Computed values

InCu2Pt3 (space group Cmmm)
functional: r2SCAN
number of 5p electrons per indium atom in filled states: 2.2
DOS-weighted average of E − E_F over occupied In 5p states: -4.57 eV

Ga2In3Sr3 (space group Cmcm)
functional: r2SCAN
number of 5s electrons per indium atom in filled states: 1.3
DOS-weighted average of E − E_F over occupied In 5s states: -5.48 eV
number of 5p electrons per indium atom in filled states: 2.5
DOS-weighted average of E − E_F over occupied In 5p states: -2.03 eV
number of 4s electrons per gallium atom in filled states: 1.2
DOS-weighted average of E − E_F over occupied Ga 4s states: -6.28 eV

LaY2ScO (space group P4/mmm)
functional: r2SCAN
number of 5d electrons per lanthanum atom in filled states: 2.5
DOS-weighted average of E − E_F over occupied La 5d states: -1.09 eV
number of 4f electrons per lanthanum atom in filled states: 0.1
DOS-weighted average of E − E_F over occupied La 4f states: -1.33 eV
number of 4d electrons per yttrium atom in filled states: 1.9
DOS-weighted average of E − E_F over occupied Y 4d states: -1.35 eV

YNp5P6 (space group C2/m)
functional: r2SCAN
number of 4d electrons per yttrium atom in filled states: 1.9
number of 6d electrons per neptunium atom in filled states: 2.3
number of 5f electrons per neptunium atom in filled states: 4.1
DOS-weighted average of E − E_F over occupied Np 5f states: -0.79 eV
number of 3p electrons per phosphorus atom in filled states: 3.7
DOS-weighted average of E − E_F over occupied P 3p states: -2.54 eV

Na3AcPu2S6 (space group C2/m)
functional: r2SCAN
number of 3p electrons per sulfur atom in filled states: 4.8
centre of gravity of the occupied S 3p states with respect to the top of the valence band: -2.65 eV

Am2PbSi2S8 (space group Cc)
functional: r2SCAN
number of 6s electrons per lead atom in filled states: 1.9
centre of gravity of the occupied Pb 6s states with respect to the top of the valence band: -6.86 eV
number of 6p electrons per lead atom in filled states: 1.4
number of 6d electrons per americium atom in filled states: 1.8
number of 5f electrons per americium atom in filled states: 6.3
centre of gravity of the occupied Am 5f states with respect to the top of the valence band: -0.82 eV

Au9Cu2Ca3 (space group Immm)
functional: r2SCAN
number of 3d electrons per copper atom in filled states: 9.8
DOS-weighted average of E − E_F over occupied Cu 3d states: -2.50 eV
number of 5d electrons per gold atom in filled states: 9.8
DOS-weighted average of E − E_F over occupied Au 5d states: -4.53 eV

SnH2F2 (space group P2_1)
functional: r2SCAN+rVV10
number of 2p electrons per fluorine atom in filled states: 5.6
centre of gravity of the occupied F 2p states with respect to the top of the valence band: -4.04 eV

K3HS2O8 (space group C2/c)
functional: r2SCAN
number of 3p electrons per potassium atom in filled states: 6.0
centre of gravity of the occupied K 3p states with respect to the top of the valence band: -10.99 eV
number of 1s electrons per hydrogen atom in filled states: 0.4
centre of gravity of the occupied H 1s states with respect to the top of the valence band: -8.00 eV
number of 3p electrons per sulfur atom in filled states: 1.2
centre of gravity of the occupied S 3p states with respect to the top of the valence band: -5.76 eV

NaNpO2(CO3) (space group Pmn21)
functional: r2SCAN+U
number of 6d electrons per neptunium atom in filled states: 1.5
centre of gravity of the occupied Np 6d states with respect to the top of the valence band: -4.29 eV
number of 5f electrons per neptunium atom in filled states: 3.9
centre of gravity of the occupied Np 5f states with respect to the top of the valence band: -1.19 eV
number of 2p electrons per carbon atom in filled states: 1.4
centre of gravity of the occupied C 2p states with respect to the top of the valence band: -7.27 eV

Ca3CuNi2(PO4)4 (space group C2/c)
functional: r2SCAN+U
number of 3d electrons per copper atom in filled states: 9.2
centre of gravity of the occupied Cu 3d states with respect to the top of the valence band: -3.49 eV
number of 3d electrons per nickel atom in filled states: 8.2
centre of gravity of the occupied Ni 3d states with respect to the top of the valence band: -2.54 eV
number of 3p electrons per phosphorus atom in filled states: 1.0
centre of gravity of the occupied P 3p states with respect to the top of the valence band: -5.15 eV

C18H12Cl2N2O (space group P-1)
functional: r2SCAN+rVV10
number of 2p electrons per nitrogen atom in filled states: 3.2
centre of gravity of the occupied N 2p states with respect to the top of the valence band: -4.84 eV
number of 3p electrons per chlorine atom in filled states: 5.1
centre of gravity of the occupied Cl 3p states with respect to the top of the valence band: -3.30 eV